Simulation summary

[r2SCAN+SOC] EuGe2-type CaSi2, electron transport (remark: The undoped crystal's own electrons and holes change the coefficient by 10 μV/K or more up to 10²¹ per cm³ at 300 K, up to 10²¹ at 600 K and up to 10²¹ at 900 K, and the second set's often at heavier doping and lower temperature too. Those values hang on the overlap, and on giving electrons and holes the same relaxation time. r2SCAN can close a real gap): (PF/τ)_max (300 K) = 3.1 ×10¹⁰ W/(m K² s), (PF/τ)_max (600 K) = 12 ×10¹⁰ W/(m K² s), (PF/τ)_max (900 K) = 25 ×10¹⁰ W/(m K² s)
[r2SCAN+U] MnNb2O6 [Pbcn], at 300 K: κL along a = 4.3 W/(m·K), lattice contribution to the b-axis thermal conductivity = 4.5 W/(m·K), c-axis phonon thermal conductivity kph = 7.2 W/(m·K)
[PBEsol+U] double perovskite La2MgO6Rh: optical dielectric constant = 7.77, ionic permittivity = 15.4, optical index n = 2.79, birefringence δ = 0.299, sub-gap reflectivity R = 0.223, αe = 20.1 Å³ per formula unit
[r2SCAN+rVV10 and r2SCAN] AlAsGa2Te3 [Cm] (remark: signs depend on the cell's orientation): piezoelectric strain coefficient d31 = -0.9 pC/N, piezoelectric strain coefficient d32 = -1.0 pC/N, piezoelectric strain coefficient d33 = -1.0 pC/N, piezoelectric strain coefficient d35 = 0.5 pC/N
[r2SCAN+SOC] CuI [P-3m1], electrons: thermopower S with 1e+18 carriers/cm³ at 900 K = -475 μV/K, thermopower S with 1e+19 carriers/cm³ at 900 K = -282 μV/K, thermopower S with 1e+20 carriers/cm³ at 900 K = -134 μV/K
[DFT-r2SCAN] Te4Zr5 [I4/m], temperature: 600 K: wavenumber below which vibrational modes carry 50% of the heat current = 46 cm-1, wavenumber below which vibrational modes carry 90% of the heat current = 116 cm-1
[r2SCAN+SOC] F6Rb2Si [Fm-3m], electron transport: thermopower S with 1e+18 carriers/cm³ at room temperature = -414 μV/K, thermopower S with 1e+19 carriers/cm³ at room temperature = -222 μV/K, thermopower S with 1e+20 carriers/cm³ at room temperature = -73 μV/K
[r2SCAN+rVV10] Bi4N3PSr12 [Im-3m] (remark: has imaginary modes; without LO-TO splitting): highest optical phonon frequency at Γ = 413 cm-1
[DFT-r2SCAN] Cu4HfSe4 [I-42m]: NLO coefficient d_powder = 40.0 pm/V, max. d_SHG (all polarizations parallel) = 54.7 pm/V, Miller's rule coefficient Δ = 0.108 pm/V
[r2SCAN+SOC] ordered PtSe0.5S1.5 [C2/m], electron transport (remark: The undoped crystal's own electrons and holes change the coefficient by 10 μV/K or more up to 10¹⁸ per cm³ at 900 K, and the second set's often at heavier doping and lower temperature too. Those values hang on the gap, and on giving electrons and holes the same relaxation time. r2SCAN usually makes a gap too narrow. HSE06 gives these bands a gap of 1.45 eV): thermopower S with 1e+18 carriers/cm³ at 900 K = -475 μV/K, thermopower S with 1e+19 carriers/cm³ at 900 K = -524 μV/K, thermopower S with 1e+20 carriers/cm³ at 900 K = -335 μV/K, thermopower S with 1e+21 carriers/cm³ at 900 K = -151 μV/K
[DFT-r2SCAN] Ba2MnZn2As2O2 [I4/mmm]: thermal pressure coefficient along the a axis at room temperature = 3.5 MPa/K, compressive thermal stress along b per unit temperature rise in a fixed cell at room temperature = 3.5 MPa/K, thermal pressure coefficient along the c axis at room temperature = 2.6 MPa/K
[r2SCAN+U] Bi6CoO16S2 [C2]: average phonon frequency of the Bi atoms = 108 cm-1, average phonon frequency of the Co atoms = 193 cm-1, average phonon frequency of the S atoms = 660 cm-1, average phonon frequency of the O atoms = 432 cm-1